Calculated properties

- LaIr4Ge6(001) surface [No. 121], film 8.9 angstroms in thickness: PET-OMat-S (machine-learned potential) E_surf 1.0 J/m2